First-principles data

Task: estimate the vdW-DF-cx result for Bi4MnRu [P2/m] (remark: not the ground state; doubtful: it includes the strain energy of another functional's geometry).
Answer: formation energy 0.18 eV/atom

Q: What does DFT (r2SCAN) give for ordered EuSe0.5Te0.5 [Pmmn]?
A: The formation energy is -2.15 eV/atom.

Task: estimate the hybrid DFT (HSE06) result for HfNa2Rb2Te4 [C222].
Answer: formation energy -1.09 eV/atom

Q: What does hybrid DFT (HSE06) give for BaCaGaPt [R3m] (remark: doubtful: it includes the strain energy of another functional's geometry)?
A: The formation energy is -0.71 eV/atom.

Task: estimate the r²SCAN+D3(BJ) result for ordered In0.8Ga0.2Sb [Imm2] (remark: doubtful: it includes the strain energy of another functional's geometry).
Answer: formation energy -0.20 eV/atom

Task: estimate the DFT (PBEsol) result for Ta5VSn6 [C2/m].
Answer: formation energy 0.00 eV/atom

Q: What does DFT (PBEsol) give for Cd2Mg4S3Se3 [P3m1]?
A: The formation energy is -1.08 eV/atom.

Q: What does hybrid DFT (HSE06) give for AuCaGa6 [P4/mmm] (remark: doubtful: it includes the strain energy of another functional's geometry)?
A: The formation energy is -0.32 eV/atom.

Task: estimate the DFT (PBEsol) result for Li2MgS4Sn [I-42m].
Answer: formation energy -1.06 eV/atom

Task: estimate the DFT (PBEsol) result for Cl4InNaRb2 [P2/m].
Answer: formation energy -1.62 eV/atom

Task: estimate the r²SCAN-L result for Mo2Co3Pt [P-6m2] (remark: doubtful: it includes the strain energy of another functional's geometry).
Answer: formation energy 0.15 eV/atom

Task: estimate the DFT (PBEsol) result for KLiRbSb [F-43m].
Answer: formation energy -0.18 eV/atom

Task: estimate the DFT (r2SCAN) result for HfPt4Se9Te [P3m1] (remark: doubtful: it includes the strain energy of another functional's geometry).
Answer: formation energy -0.60 eV/atom

Q: What does DFT-LDA give for ordered Mg0.4Zn0.6O [Cm] (remark: doubtful: it includes the strain energy of another functional's geometry)?
A: The formation energy is -2.22 eV/atom.

Q: What does DFT-LDA give for B2CaCu3 [P6/mmm]?
A: The formation energy is 0.10 eV/atom.

Q: What does RPA@r²SCAN give for ordered Ta0.5Nb0.5B2 [Pmmm] (1/1 SL)?
A: The formation energy is -0.71 eV/atom.

Task: estimate the DFT (PBEsol) result for CuZn2GaS4 [I-42m].
Answer: formation energy -0.72 eV/atom

Task: estimate the DFT (r2SCAN) result for strontium metaphosphate [P-31m].
Answer: formation energy -2.51 eV/atom
Measurements on SrP2O6 (phase not stated) find a formation enthalpy of -587.5 kcal/mol (derived from vapour pressure data, Knudsen effusion).

Task: estimate the MACE-MPA-0 (machine-learned potential) result for AlB2Ru2 [P4/mbm] (remark: doubtful: it relaxed to a cell whose proportions differ from the given one's by over 8%).
Answer: formation energy -0.41 eV/atom

Task: estimate the DFT-LDA result for magnesium thioaluminate [R-3m] (remark: doubtful: it includes the strain energy of another functional's geometry).
Answer: formation energy -1.34 eV/atom

Q: What does BEEF-vdW give for AlCa3Cd2 [P4/mmm]?
A: The formation energy is -0.30 eV/atom.

Task: estimate the rev-vdW-DF2 result for Bi2PS3Sc6 [C2/m] (remark: doubtful: it includes the strain energy of another functional's geometry).
Answer: formation energy -1.47 eV/atom

Task: estimate the hybrid DFT (HSE06) result for ordered Zr0.25Ti0.75Au [P4mm] (remark: doubtful: it includes the strain energy of another functional's geometry).
Answer: formation energy -0.45 eV/atom

Q: What does DFT (r2SCAN) give for As7Ga4In3 [R3m]?
A: The formation energy is -0.40 eV/atom.